Task: estimate the HSE06@PBE result for KSbO3 in Pnma (remark: doubtful: a single step from semilocal orbitals may not be sound here).
Answer: calculated Eg^dir 0.563 eV

Task: estimate the DFT (PBEsol) result for monoclinic Nb5TaC3N3 in Cm, #8.
Answer: V/N 10.8 Å^3/atom